First-principles data

r²SCAN gives C_O (site 1 of 3) in Sr2Cu3O5 (strontium copper oxide) (Cmmm) (5% C) a lattice parameter along the a axis of 3.865 Å, a lattice constant b of 19.62 Å, a c lattice constant of 3.519 Å, a mean distance between the dopant and its 2 nearest neighbours of 1.847 Å and an atomic volume change ΔΩ/Ω_0 of 1.535 %.
r²SCAN predicts that W_Mo (next to 3 C and 3 N) in Ta2Mo2CN3 (P3m1) (12.5% W) (remark: doubtful: the cells may differ in a second way, such as a distortion that only some of them made, so their differences needn't come from the stated change) has a lattice parameter along the a axis of 2.912 Å, a c lattice constant of 11.53 Å, a mean distance between the dopant and its 6 nearest neighbours of 2.209 Å and an atomic volume change ΔΩ/Ω_0 of 0.153 %.
r²SCAN predicts that Al_Si (site 2 of 3) in Ru7Ge2Si5 (P4/mmm) (10% Al) has a lattice parameter along the a axis of 2.938 Å, a c lattice constant of 20.67 Å, a mean distance between the dopant and its 8 nearest neighbours of 2.560 Å and an atomic volume change ΔΩ/Ω_0 of 0.115 %.
r²SCAN gives Ga_Pt in Pt-Zn compound PtZn7 (Fm-3m) (1 in 4) a lattice parameter along the a axis of 7.687 Å, a mean distance between the dopant and its 12 nearest neighbours of 2.736 Å and an atomic volume change ΔΩ/Ω_0 of 1.501 %.